Calculated properties

PBE+D3(BJ) run on HfSeTe (R3m), on the lattice of MoSeTe finished: density of states within about 0.2 eV of the Fermi level = 0.820 states/eV per atom, mean Fermi velocity = 3.501 10⁵ m/s
DFT-r2SCAN run on K (Im3̄m) finished: density of states within about 0.2 eV of the Fermi level = 0.703 states/eV per atom, mean Fermi velocity = 8.983 10⁵ m/s, Drude plasma energy (mean over directions) = 4.242 eV, resistivity times mean free path, ρλ (mean over directions) = 22.93 10⁻¹⁶ Ω m² [measured: plasma energy = 3.94 eV (from optical plasma edge, core polarisation neglected)]
DFT-PBEsol run on AlB2-type TaB₂ finished: density of states within about 0.2 eV of the Fermi level = 0.322 states/eV per atom, mean Fermi velocity = 8.922 10⁵ m/s, Drude plasma energy (mean over directions) = 9.251 eV, Drude plasma energy (in the basal plane) = 9.113 eV, Drude plasma energy (along c) = 9.521 eV, resistivity times mean free path, ρλ (mean over directions) = 5.656 10⁻¹⁶ Ω m²
DFT-PBE run on blue gold (AuIn₂), at 8 GPa finished: density of states within about 0.2 eV of the Fermi level = 0.329 states/eV per atom, mean Fermi velocity = 11.77 10⁵ m/s, Drude plasma energy (mean over directions) = 7.611 eV, resistivity times mean free path, ρλ (mean over directions) = 10.77 10⁻¹⁶ Ω m²
AM05 run on LuBr₂ (Fm3̄m) finished: density of states within about 0.2 eV of the Fermi level = 0.869 states/eV per atom, mean Fermi velocity = 3.605 10⁵ m/s
TPSS run on CaRu₂As₂ (I4/mmm) finished: density of states within about 0.2 eV of the Fermi level = 0.306 states/eV per atom
DFT (LDA) run on L21 TiCu₂Al finished: density of states within about 0.2 eV of the Fermi level = 0.418 states/eV per atom, mean Fermi velocity = 4.972 10⁵ m/s, shear modulus (Hill average) = 67.55 GPa, Young's modulus (Hill average) = 178.2 GPa, elastic constant C11 = 204.0 GPa, elastic constant C12 = 143.9 GPa
SCAN run on Ta3Ni (Pm-3m) finished: density of states within about 0.2 eV of the Fermi level = 1.124 states/eV per atom, mean Fermi velocity = 3.742 10⁵ m/s
DFT-r2SCAN run on TiTa₂Ru₃ (P4/mmm) finished: density of states within about 0.2 eV of the Fermi level = 0.859 states/eV per atom, Drude plasma energy (mean over directions) = 5.494 eV, Drude plasma energy (in the basal plane) = 5.311 eV, Drude plasma energy (along c) = 5.842 eV, resistivity times mean free path, ρλ (mean over directions) = 7.810 10⁻¹⁶ Ω m², resistivity times mean free path, ρλ (in the basal plane) = 9.127 10⁻¹⁶ Ω m²
DFT (LDA) run on Zr₂CN (P4/mmm) finished: density of states within about 0.2 eV of the Fermi level = 0.248 states/eV per atom, mean Fermi velocity = 8.046 10⁵ m/s, shear modulus (Hill average) = 189.0 GPa, Young's modulus (Hill average) = 458.5 GPa, elastic constant C11 = 508.6 GPa, elastic constant C12 = 177.3 GPa
AM05 run on TiW₂Al (P4/mmm) finished: density of states within about 0.2 eV of the Fermi level = 0.674 states/eV per atom, mean Fermi velocity = 4.194 10⁵ m/s
DFT-PBE run on PdSiGe (I4̄m2) finished: density of states within about 0.2 eV of the Fermi level = 0.531 states/eV per atom, mean Fermi velocity = 7.257 10⁵ m/s
DFT (LDA) run on CaZn₅ (P6/mmm) finished: density of states within about 0.2 eV of the Fermi level = 0.338 states/eV per atom
optB88-vdW run on TiMoN (I4₁md) finished: density of states within about 0.2 eV of the Fermi level = 0.848 states/eV per atom
DFT-r2SCAN run on MgSnO₂ (R3m), on the lattice of MgZnO2 finished: density of states within about 0.2 eV of the Fermi level = 0.149 states/eV per atom
PW91 run on hcp Zn (P63/mmc) (remark: doubtful) finished: density of states within about 0.2 eV of the Fermi level = 0.175 states/eV per atom
DFT-PBEsol run on LiPd2Sn (Fm-3m) finished: density of states within about 0.2 eV of the Fermi level = 0.398 states/eV per atom, mean Fermi velocity = 8.648 10⁵ m/s, shear modulus (Hill average) = 24.77 GPa, Young's modulus (Hill average) = 69.77 GPa, elastic constant C11 = 132.5 GPa, elastic constant C12 = 123.8 GPa
DFT-PBEsol run on NaZnSb (P4/nmm) finished: density of states within about 0.2 eV of the Fermi level = 0.106 states/eV per atom, Drude plasma energy (mean over directions) = 1.758 eV, Drude plasma energy (in the basal plane) = 2.120 eV, Drude plasma energy (along c) = 0.525 eV, resistivity times mean free path, ρλ (mean over directions) = 85.44 10⁻¹⁶ Ω m², resistivity times mean free path, ρλ (in the basal plane) = 61.40 10⁻¹⁶ Ω m²
DFT-PBE run on Ni₂Si (I4/mmm), on the lattice of Pt2Si finished: density of states within about 0.2 eV of the Fermi level = 0.657 states/eV per atom, mean Fermi velocity = 4.700 10⁵ m/s, largest spin moment on one atom = 0.000 μB
DFT-PBE run on ordered W₀.₅Mo₀.₅ (P2₁/m) finished: density of states within about 0.2 eV of the Fermi level = 0.514 states/eV per atom, mean Fermi velocity = 7.403 10⁵ m/s
AM05 run on HfZrBSi (P4/mmm) finished: density of states within about 0.2 eV of the Fermi level = 0.386 states/eV per atom, mean Fermi velocity = 6.770 10⁵ m/s
DFT-r2SCAN run on TiAlN₂ (P4̄m2) finished: density of states within about 0.2 eV of the Fermi level = 0.519 states/eV per atom, mean Fermi velocity = 3.289 10⁵ m/s
DFT-PBEsol run on LaRh2Si2 (I4/mmm) finished: density of states within about 0.2 eV of the Fermi level = 0.522 states/eV per atom, Drude plasma energy (mean over directions) = 4.018 eV, Drude plasma energy (in the basal plane) = 3.457 eV, Drude plasma energy (along c) = 4.953 eV, resistivity times mean free path, ρλ (mean over directions) = 14.36 10⁻¹⁶ Ω m², resistivity times mean free path, ρλ (in the basal plane) = 17.08 10⁻¹⁶ Ω m²
DFT-PBEsol run on RbS2 (I4/mmm) finished: density of states within about 0.2 eV of the Fermi level = 1.082 states/eV per atom, mean Fermi velocity = 2.563 10⁵ m/s, elastic constant C11 = 23.46 GPa, elastic constant C12 = 22.49 GPa, elastic constant C13 = 1.12 GPa, elastic constant C33 = 50.07 GPa